DFT results

Crystal  Symmetry  Theory  Result
Ca$_{5}$Cu$_{2}$  C2/c, monoclinic  r2SCAN meta-GGA  atomic volume 31.2 Å^3/atom
Zr$_{4}$Cd$_{2}$O  C2/m, monoclinic  r2SCAN meta-GGA  magnetization M 0.00 μ_B/atom